Relaxed structures from a DFT study of these cases:
- Mo in place of one Ti atom 0.4 Å below the Si/Ti-terminated TiSi(210) surface; axes b < c < a
- Mo in place of one Ti atom 0.8 Å below the Si/Ti-terminated TiSi(210) surface; axes b < c < a
- Mo in place of one Ti atom 3.1 Å below the Si/Ti-terminated TiSi(210) surface; axes b < c < a
- Mo in place of one Ti atom 5.1 Å below the Si/Ti-terminated TiSi(210) surface; axes b < c < a

They can include metastable forms, forms that only their symmetry keeps from distorting, and reference structures, such as a clean host or a free molecule. Many lattices were held, and may come from another functional. Learned potentials proposed many of the starting structures, and made any amorphous part.

A slab (1 Mo, 40 Si and 39 Ti atoms), relaxed in rev-vdW-DF2 with the first 24 atoms held:
80
Lattice="10.9641 0 0 -4.5495 8.8918 0 0 0 24" pbc="T T F"
Si 2.249 3.132 5.5
Si 7.063 4.437 5.5
Si -0.026 7.578 5.5
Si 4.788 8.883 5.5
Ti 0.701 1.08 5.642
Ti 4.493 4.382 5.642
Ti -1.574 5.526 5.642
Ti 2.218 8.828 5.642
Ti 3.853 1.25 6.136
Ti 8.75 2.393 6.136
Ti 1.578 5.696 6.136
Ti 6.475 6.839 6.136
Si 6.18 2.338 6.278
Si 0.03 3.644 6.278
Si 3.905 6.785 6.278
Si -2.245 8.089 6.278
Si -0.157 1.901 7.926
Si 4.657 3.206 7.926
Si -2.432 6.347 7.926
Si 2.382 7.652 7.926
Ti 2.087 3.151 8.068
Ti 6.984 4.295 8.068
Ti -0.188 7.597 8.068
Ti 4.709 8.741 8.068
Ti 1.445 0.029 8.578
Ti 6.35 1.151 8.571
Ti -0.832 4.475 8.576
Ti 4.077 5.597 8.573
Si 3.769 1.115 8.696
Si 8.59 2.408 8.697
Si 1.495 5.558 8.697
Si 6.316 6.853 8.697
Si 8.411 0.677 10.364
Si 2.265 1.978 10.376
Si 6.136 5.124 10.367
Si -0.011 6.424 10.37
Ti -0.314 1.924 10.492
Ti 4.587 3.067 10.497
Ti -2.587 6.37 10.493
Ti 2.315 7.51 10.488
Ti 7.752 3.241 10.977
Ti 1.685 4.391 10.973
Ti 5.476 7.688 10.969
Ti -0.591 8.837 10.966
Si 6.202 1.195 11.136
Si -0.885 4.322 11.141
Si 3.926 5.641 11.143
Si -3.16 8.772 11.146
Si 1.494 8.319 12.75
Si -0.146 0.774 12.752
Si 3.747 3.881 12.758
Si -2.415 5.209 12.757
Ti 8.242 0.722 12.96
Ti 2.205 1.802 13.021
Ti 5.967 5.163 12.966
Ti -0.076 6.256 12.966
Ti 5.342 1.998 13.423
Ti -0.742 3.157 13.436
Ti 3.069 6.44 13.443
Ti -3.007 7.596 13.426
Si 7.628 3.158 13.549
Si 1.544 4.33 13.546
Si 5.365 7.608 13.542
Si -0.704 8.753 13.5
Ti -0.179 0.654 15.263
Ti 3.604 3.915 15.272
Ti -2.472 5.1 15.273
Ti 1.336 8.362 15.261
Si -0.944 7.192 15.445
Si 3.927 8.376 15.441
Mo 2.929 0.835 15.503
Si 1.331 2.747 15.509
Si 6.182 3.928 15.452
Ti 7.854 1.911 15.691
Ti 0.68 5.28 15.681
Ti 5.625 6.383 15.695
Si 5.19 1.813 16.079
Si -0.928 3.192 16.106
Si 2.988 6.29 16.103
Si -3.171 7.682 16.094

A slab (1 Mo, 40 Si and 39 Ti atoms), relaxed in rev-vdW-DF2 with the first 24 atoms held:
80
Lattice="10.9641 0 0 -4.5495 8.8918 0 0 0 24" pbc="T T F"
Si 2.249 3.132 5.5
Si 7.063 4.437 5.5
Si -0.026 7.578 5.5
Si 4.788 8.883 5.5
Ti 0.701 1.08 5.642
Ti 4.493 4.382 5.642
Ti -1.574 5.526 5.642
Ti 2.218 8.828 5.642
Ti 3.853 1.25 6.136
Ti 8.75 2.393 6.136
Ti 1.578 5.696 6.136
Ti 6.475 6.839 6.136
Si 6.18 2.338 6.278
Si 0.03 3.644 6.278
Si 3.905 6.785 6.278
Si -2.245 8.089 6.278
Si -0.157 1.901 7.926
Si 4.657 3.206 7.926
Si -2.432 6.347 7.926
Si 2.382 7.652 7.926
Ti 2.087 3.151 8.068
Ti 6.984 4.295 8.068
Ti -0.188 7.597 8.068
Ti 4.709 8.741 8.068
Ti 1.442 0.029 8.575
Ti 6.348 1.151 8.573
Ti -0.833 4.475 8.578
Ti 4.075 5.595 8.571
Si 3.769 1.112 8.696
Si 8.59 2.406 8.697
Si 1.495 5.559 8.696
Si 6.315 6.852 8.697
Si 8.409 0.677 10.367
Si 2.263 1.977 10.368
Si 6.137 5.124 10.367
Si -0.013 6.423 10.371
Ti -0.315 1.921 10.493
Ti 4.59 3.064 10.497
Ti -2.587 6.368 10.495
Ti 2.309 7.513 10.493
Ti 7.749 3.241 10.97
Ti 1.683 4.389 10.976
Ti 5.477 7.691 10.968
Ti -0.596 8.834 10.97
Si 6.198 1.191 11.142
Si -0.89 4.325 11.145
Si 3.924 5.648 11.136
Si -3.163 8.77 11.142
Si 3.738 3.881 12.734
Si -0.146 0.769 12.759
Si -2.426 5.212 12.761
Si 1.463 8.326 12.755
Ti 8.232 0.706 12.966
Ti 2.188 1.814 12.962
Ti 5.956 5.157 12.958
Ti -0.088 6.26 12.968
Ti 5.318 1.992 13.437
Ti -0.747 3.156 13.436
Ti 3.052 6.449 13.421
Ti -3.024 7.597 13.435
Si 7.621 3.144 13.537
Si 1.533 4.332 13.531
Si 5.35 7.598 13.534
Si -0.743 8.775 13.541
Mo 3.586 3.886 15.172
Ti -0.199 0.631 15.271
Ti -2.496 5.071 15.273
Ti 1.318 8.343 15.267
Si 1.323 2.727 15.434
Si 6.168 3.9 15.416
Si 3.915 8.35 15.442
Si -0.969 7.159 15.454
Ti 2.949 0.824 15.678
Ti 7.863 1.898 15.68
Ti 0.675 5.258 15.679
Ti 5.595 6.339 15.662
Si 5.226 1.84 16.097
Si -0.929 3.181 16.105
Si 2.996 6.215 16.074
Si -3.207 7.625 16.108

A slab (1 Mo, 40 Si and 39 Ti atoms), relaxed in rev-vdW-DF2 with the first 24 atoms held:
80
Lattice="10.9641 0 0 -4.5495 8.8918 0 0 0 24" pbc="T T F"
Si 2.249 3.132 5.5
Si 7.063 4.437 5.5
Si -0.026 7.578 5.5
Si 4.788 8.883 5.5
Ti 0.701 1.08 5.642
Ti 4.493 4.382 5.642
Ti -1.574 5.526 5.642
Ti 2.218 8.828 5.642
Ti 3.853 1.25 6.136
Ti 8.75 2.393 6.136
Ti 1.578 5.696 6.136
Ti 6.475 6.839 6.136
Si 6.18 2.338 6.278
Si 0.03 3.644 6.278
Si 3.905 6.785 6.278
Si -2.245 8.089 6.278
Si -0.157 1.901 7.926
Si 4.657 3.206 7.926
Si -2.432 6.347 7.926
Si 2.382 7.652 7.926
Ti 2.087 3.151 8.068
Ti 6.984 4.295 8.068
Ti -0.188 7.597 8.068
Ti 4.709 8.741 8.068
Ti 1.444 0.03 8.57
Ti 6.353 1.15 8.58
Ti -0.833 4.476 8.574
Ti 4.072 5.596 8.572
Si 3.77 1.113 8.696
Si 8.59 2.405 8.698
Si 1.492 5.556 8.694
Si 6.313 6.853 8.691
Si 8.405 0.674 10.378
Si 2.255 1.977 10.366
Si 6.126 5.125 10.359
Si -0.015 6.425 10.366
Ti -0.322 1.924 10.496
Ti 4.581 3.067 10.495
Ti -2.596 6.367 10.489
Ti 2.311 7.512 10.497
Ti 7.746 3.246 10.959
Ti 1.671 4.388 10.97
Ti 5.47 7.682 10.963
Ti -0.592 8.838 10.973
Si 6.189 1.196 11.142
Si -0.894 4.326 11.137
Si 3.912 5.634 11.138
Si -3.172 8.77 11.136
Si -2.427 5.221 12.748
Si -0.16 0.763 12.75
Si 3.727 3.873 12.751
Si 1.461 8.328 12.752
Mo 8.221 0.712 12.973
Ti 2.175 1.809 12.959
Ti 5.943 5.157 12.951
Ti -0.084 6.255 12.958
Ti 5.317 1.996 13.436
Ti -0.756 3.155 13.428
Ti 3.044 6.438 13.431
Ti -3.043 7.602 13.433
Si 7.615 3.155 13.508
Si 1.53 4.33 13.546
Si 5.328 7.604 13.533
Si -0.746 8.78 13.541
Ti -0.219 0.618 15.254
Ti 3.601 3.895 15.26
Ti -2.473 5.063 15.253
Ti 1.335 8.35 15.257
Si 1.307 2.713 15.444
Si 6.189 3.901 15.431
Si -0.959 7.167 15.439
Si 3.915 8.34 15.473
Ti 7.87 1.872 15.61
Ti 2.943 0.815 15.688
Ti 0.658 5.255 15.689
Ti 5.595 6.343 15.654
Si 5.248 1.82 16.098
Si -0.941 3.165 16.095
Si 2.967 6.257 16.098
Si -3.203 7.621 16.1

A slab (1 Mo, 40 Si and 39 Ti atoms), relaxed in rev-vdW-DF2 with the first 24 atoms held:
80
Lattice="10.9641 0 0 -4.5495 8.8918 0 0 0 24" pbc="T T F"
Si 2.249 3.132 5.5
Si 7.063 4.437 5.5
Si -0.026 7.578 5.5
Si 4.788 8.883 5.5
Ti 0.701 1.08 5.642
Ti 4.493 4.382 5.642
Ti -1.574 5.526 5.642
Ti 2.218 8.828 5.642
Ti 3.853 1.25 6.136
Ti 8.75 2.393 6.136
Ti 1.578 5.696 6.136
Ti 6.475 6.839 6.136
Si 6.18 2.338 6.278
Si 0.03 3.644 6.278
Si 3.905 6.785 6.278
Si -2.245 8.089 6.278
Si -0.157 1.901 7.926
Si 4.657 3.206 7.926
Si -2.432 6.347 7.926
Si 2.382 7.652 7.926
Ti 2.087 3.151 8.068
Ti 6.984 4.295 8.068
Ti -0.188 7.597 8.068
Ti 4.709 8.741 8.068
Ti 1.428 0.023 8.581
Ti 6.356 1.142 8.575
Ti -0.835 4.472 8.579
Ti 4.075 5.603 8.583
Si 3.764 1.11 8.694
Si 8.591 2.401 8.699
Si 1.492 5.556 8.691
Si 6.319 6.842 8.694
Si 8.421 0.654 10.372
Si 2.261 1.978 10.364
Si 6.14 5.113 10.367
Si -0.014 6.42 10.364
Ti -0.313 1.918 10.486
Ti 4.586 3.067 10.493
Ti -2.585 6.354 10.493
Ti 2.307 7.502 10.492
Ti 7.76 3.23 10.978
Ti 1.689 4.394 10.967
Mo 5.483 7.678 10.966
Ti -0.599 8.825 10.966
Si 6.197 1.187 11.14
Si -0.879 4.32 11.141
Si 3.931 5.632 11.146
Si -3.163 8.763 11.138
Si -0.147 0.76 12.745
Si 3.748 3.867 12.759
Si -2.414 5.198 12.757
Si 1.464 8.313 12.751
Ti 8.228 0.701 12.957
Ti 2.181 1.797 12.95
Ti 5.965 5.147 12.963
Ti -0.086 6.251 12.957
Ti 5.333 1.983 13.438
Ti -0.746 3.141 13.429
Ti 3.056 6.436 13.427
Ti -3.029 7.582 13.418
Si 7.626 3.144 13.546
Si 1.54 4.329 13.538
Si 5.348 7.595 13.528
Si -0.742 8.772 13.538
Ti -0.208 0.618 15.243
Ti 3.602 3.893 15.266
Ti -2.48 5.067 15.263
Ti 1.325 8.344 15.26
Si 1.314 2.709 15.435
Si -0.959 7.158 15.442
Si 3.911 8.35 15.433
Si 6.188 3.901 15.453
Ti 2.948 0.811 15.684
Ti 7.875 1.891 15.683
Ti 0.673 5.254 15.68
Ti 5.598 6.337 15.651
Si 5.248 1.815 16.106
Si -0.927 3.171 16.098
Si 2.974 6.263 16.094
Si -3.204 7.619 16.086
